bare Ni(111) surface, ordered monolayer of the thiol C12H23F3S (R-SH → RS* + ½ H2, R = 12,12,12-trifluorododecyl), 3.21 molecules per nm², 1 per cell by optB88-vdW on rev-vdW-DF2 geometries (remark: not checked against measurements; uncertain by about 0.2 μB) -> change in the ferromagnetic slab's spin moment on coating -0.7 μB per molecule